First-principles data

α-cristobalite SiO2(101) with 4.9 single silanols per nm², C atom (in a molecule with no bond to the surface; bonded to 3 H and C; one of 2 alike) of intact adsorbed iPrOH, coverage 0.61 per nm² / HSE06 ΔSCF on r2SCAN+rVV10 geometries (remark: its lab check passed, but had no case like this) / C 1s BE (vs. E_vac of the adsorbate-free surface, one-point calibration to experiment): 290.73 eV